Formula & System & Theory & Remark & Thermodynamically stable charge state with the Fermi level at the Ge valence band maximum [e] & Stable charge state with the Fermi level at the conduction band minimum of Ge [e] \\
\hline
a Ge dangling bond (backed by three Ge) near the interface of GeO2 on Ge(110) & 0.9 Å into the Ge from interface 1 & HISS & one site in one model; shallow levels aren't counted & 0.00 & -1 \\